SiH3(NMe2) adsorbed on bare monoclinic ZrO2(001) (coverage 0.93 per nm², intact) was studied in r2SCAN+rVV10 (remark: the surface is metastable, as it has a lower form; at best metastable, as a reacted form is lower in r2SCAN+rVV10), where its shortest bond length between an N atom of the adsorbate and an Zr atom of the surface equals 2.31 Å, its shortest bond length between an H atom of the adsorbate and an Zr atom of the surface equals 2.03 Å, its shortest bond length between an Si atom of the adsorbate and an O atom of the surface equals 1.73 Å, its maximum adsorption-induced Si–H bond length change equals 0.261 Å, its maximum adsorption-induced Si–N bond length change equals 0.150 Å and its maximum adsorption-induced C–N bond length change equals 0.024 Å.